Computed values

| Crystal | Space group | System | Theory | Remark | Common logarithm of the equilibrium Br-to-host atom ratio in solid solution at 100 °C | Common logarithm of the equilibrium Br-to-host atom ratio in solid solution at 400 °C | Common logarithm of the equilibrium Br-to-host atom ratio in solid solution at 800 °C |
|---|---|---|---|---|---|---|---|
| W | Pm3̄n | Br bound to a monovacancy, the lowest of the inequivalent W sites, vacancies in equilibrium, under 1 bar of Br2, if no compound forms | r2SCAN+rVV10 on rescaled r2SCAN geometries | not checked against measurements | -71.4 | -41.5 | -27.5 |